Nb<sub>4</sub>GaSi (P4/mcc) / r2SCAN / interband ε2 (0.5 eV): 54 / interband ε2 (0.75 eV): 39 / interband ε2 (1 eV): 36 / interband ε2 (1.25 eV): 34 / interband ε2 (1.5 eV): 33 / interband ε2 (2 eV): 25
HfCoNiZn (F-43m) / r2SCAN / interband ε2 (3 eV): 10 / interband ε2 (5 eV): 12
EuCuSb (P63/mmc) / r2SCAN / interband ε2 (3 eV): 8.9 / interband ε2 (5 eV): 7.4
Ca<sub>3</sub>Cu<sub>4</sub>Ga<sub>4</sub> (I-43m) / r2SCAN / interband ε2 (3 eV): 8.7 / interband ε2 (5 eV): 6.5
Ca<sub>2</sub>ZnBi<sub>2</sub> (Ibam) / r²SCAN+rVV10 / interband ε2 (3 eV): 18 / interband ε2 (5 eV): 7.9
SnGe<sub>7</sub> (P-43m) / r2SCAN / interband ε2 (3 eV): 17 / interband ε2 (5 eV): 12
Sc2Ni2Rh4P (I4/mmm) / r2SCAN / interband ε2 (0.5 eV): 23 / interband ε2 (0.75 eV): 18 / interband ε2 (1 eV): 31 / interband ε2 (1.25 eV): 44 / interband ε2 (1.5 eV): 39 / interband ε2 (2 eV): 28
Ca<sub>3</sub>Pd<sub>2</sub>Pt (Cmmm) / r2SCAN / interband ε2 (3 eV): 5.2 / interband ε2 (5 eV): 3.5